a shorted capacitor of wurtzite GaN (0001) between VO2-ended SrVO3(001) electrodes, 8 cation planes thick, cubic perovskite SrVO3 strained to fit the film, abrupt single-domain model | r²SCAN+rVV10 (remark: not checked against measurements) | principal strain ε<sub>min</sub> of the electrode constrained to the film lattice (negative if compressive) -1.8 % | principal strain ε<sub>max</sub> of the electrode constrained to the film lattice (negative if compressive) 2.0 %
HfO2 [Pca21], Al on Hf's site next to N on O's site, charge +3, spin 1/2, on the O site with 3 Hf at a mean 2.10 Å, about C1 symmetry, nucleus: Al with 4 O at 1.79 to 1.89 Å, 1 N at 1.95 Å and 2 Hf at 2.89 to 2.91 Å, part of the defect, 1.95 Å from the atom with the most spin | PBEsol on HSE06 geometries (remark: the electron may be partly the host's own) | ²⁷Al nuclear quadrupole coupling constant (NQCC) 12.5 MHz | N↑ − N↓ in the atom's Voronoi cell 0.018 electrons
amorphous indium magnesium zinc oxide (In:Mg:Zn = 3:1:2 in atomic ratio) with interstitial hydrogen, averaged over sites | DD-PBE0 (remark: a learned potential made the glass; not checked against measurements; some of its traps are shallow in r2SCAN, and may ionise in a larger cell) | (+/−) defect level below the bottom of the conduction band -0.38 eV | E<sub>CBM</sub> − ε(+1/-1), with any energy-lowering hop made in each charge state -0.40 eV
gas-phase formation of W(HCOO)Br4 and HBr from WBr5 and HCOOH by protonolysis | transition-state theory with Eckart tunneling on PBE0-D3(BJ)//ωB97X-D3(BJ) (remark: the same calculation in ωB97M-V missed its lab check on rates; strong spin-orbit coupling is left out) | log10(k<sub>∞</sub>/cm³ molecule⁻¹ s⁻¹) at 100 °C -16.8 | log10(k<sub>∞</sub>/cm³ molecule⁻¹ s⁻¹) at 200 °C -16.3 | log10(k<sub>∞</sub>/cm³ molecule⁻¹ s⁻¹) at 300 °C -16.0 | log10(k<sub>∞</sub>/cm³ molecule⁻¹ s⁻¹) at 400 °C -15.7
C-type Y<sub>2</sub>O<sub>3</sub>, O self-interstitial adjacent to the O self-interstitial, C1 geometry, q = -2 | RPBE at r²SCAN's lattice | oxygen–oxygen bond distance (shortest in the defect centre) 1.496 Å | mean O–Y bond length (4 bonds, defect O atom nearest to Y) 2.206 Å
Br-terminated Si(100)-(2×1) (one Br per dimer atom), one impact of a neutral 75 eV Ar atom, θ = 0°, impact point 0.1 Å from the topmost atom, Br, trajectory 0.10 Å from Br sitting 2.1 Å above the top and 0.70 Å from top-level Si, T = 0 K | r²SCAN molecular dynamics (remark: not checked against measurements; the slab is thin for this impact; one trajectory, not a mean) | kinetic energy of the reflected argon atom 11.52 eV | retained energy fraction of reflected Ar 15.4 % | polar exit angle θ<sub>f</sub> of scattered Ar, measured from the normal 19 deg | change in flight direction of the Ar projectile on reflection 161 deg
Br-transfer step from adsorbed AlH<sub>2</sub>Br to the W(110) surface, AlH<sub>2</sub>Br* → AlH<sub>2</sub>* + Br* | RPBE//rev-vdW-DF2 (remark: this method puts whole depositions too far uphill) | ΔE<sub>r</sub> (each adsorbed species calculated separately) 0.12 eV
a-GaZnO (Ga:Zn = 1:2), O atom (bonded to 1 Ga and 3 Zn; 3.38 Å from the defect) at an O vacancy (charge 0; the missing O was bonded to 3 Ga; nearest metals Ga at 1.4 Å, Ga at 1.7 Å, Ga at 2.4 Å, Zn at 3.4 Å and Zn at 3.7 Å) | DFT-r2SCAN (remark: such values missed their lab check; a learned potential made the glass; includes a lasting rearrangement of the glass; the sign means little, as η is near 1) | ¹⁷O C_Q 3.33 MHz | electric field gradient asymmetry parameter 0.98
layer of N atoms adsorbed on the (110) surface of NiAl terminated by Al and Ni, N coverage of 5.7 atoms/nm² | RPBE on rescaled rev-vdW-DF2 geometries (remark: the same calculation in rev-vdW-DF2 missed its lab check on pure metals) | average binding energy per N with μ_N = E(NH<sub>3</sub>, g) − (3/2) E(H<sub>2</sub>, g), negative if exothermic 1.07 eV
NbN [Fm-3m], in shear on (111) along [1-10], other stresses relaxed | DFT-r2SCAN (remark: in r2SCAN the structure is unstable, or nearly so, even before it's strained) | small-strain shear modulus 134 GPa
single Bi adatom at a close-packed step of fcc Co(100) | transition-state theory on r²SCAN+rVV10 with RPBE's prefactor (remark: this method missed its lab check on barriers; the prefactor is assumed, and may be tenfold off) | push-out rate per path for descending the step at 25 °C 0.056 s⁻¹ | push-out rate per path for descending the step at 100 °C 28 s⁻¹ | push-out rate per path for descending the step at 250 °C 32000 s⁻¹ | push-out rate per path for descending the step at 400 °C 1.6e+06 s⁻¹
gaseous TeH(NEt2), name: (diethylamido)hydridotellurium | ωB97M-V//ωB97X-D3(BJ) (remark: not checked against measurements; the ion is at best metastable) | adiabatic IP 7.31 eV